Calculated properties

N12 run on GaB4P4Sb (space group I-4), neutral P vacancy, 30 atoms per supercell (remark: doubtful: the moment doesn't fit the electron count, so bands are partly filled on this k-mesh) finished: total magnetic moment per cell = 0.677 μ_B, largest on-site spin moment = 0.179 μ_B
r2SCAN+rVV10 run on rock salt tin monoselenide, Co-on-Sn substitution, 1 in every 16 substituted (remark: doubtful: the moment doesn't fit the electron count, so bands are partly filled on this k-mesh) finished: total magnetic moment per cell = 2.365 μ_B, largest on-site spin moment = 2.016 μ_B
rVV10 run on Ca3Sb2S4Te2 (space group R-3m), As-on-S substitution (next to 3 Ca and 3 Sb), 1 in every 16 substituted finished: total magnetic moment per cell = 0.925 μ_B, largest on-site spin moment = 0.172 μ_B
HSE06 run on MnCoO4 (space group Imma), Fe-on-Mn substitution, 1 in every 4 substituted finished: total magnetic moment per cell = 15 μ_B, largest on-site spin moment = 3.000 μ_B
LDA run on wadsleyite (magnesium orthosilicate) (space group Imma), Sb-on-Si substitution, 1 in every 4 substituted finished: total magnetic moment per cell = 0.933 μ_B, largest on-site spin moment = 0.205 μ_B
r2SCAN+rVV10 run on L12 MnNi3, Ga-on-Ni substitution, 1 in every 24 substituted (remark: doubtful) finished: total magnetic moment per cell = 43.34 μ_B
BEEF-vdW run on Cu2HgSiS4 (space group Pmn21), Mn substituting for Hg, 1 in 4 finished: total magnetic moment per cell = 5.002 μ_B, largest on-site spin moment = 4.265 μ_B
PBEsol run on Ag2BiAlS4 (space group Pmn21), P-on-S substitution (site 1 of 3), 6.25% P-doped (remark: doubtful) finished: total magnetic moment per cell = 0.499 μ_B, largest on-site spin moment = 0.081 μ_B
EV93 run on Ag6GeSO8 (space group I41/amd), W-on-Ag substitution (5-fold site), 1 in every 12 substituted (remark: doubtful: the moment doesn't fit the electron count, so bands are partly filled on this k-mesh) finished: total magnetic moment per cell = 1.151 μ_B, largest on-site spin moment = 0.687 μ_B
PBEsol+D3 run on NaLiCO3 (space group P-62m), N substituting for O (5-fold site), 1 in 18 finished: total magnetic moment per cell = 1 μ_B, largest on-site spin moment = 0.745 μ_B
LDA run on WAlO4 (space group C2/m), Pb-on-Al substitution, 1 in every 6 substituted finished: total magnetic moment per cell = 0.999 μ_B, largest on-site spin moment = 0.671 μ_B
mBEEF run on RbKAuBi (space group Ama2), Te substituting for Bi, 1 in 8 (remark: doubtful) finished: total magnetic moment per cell = 0.499 μ_B, largest on-site spin moment = 0.042 μ_B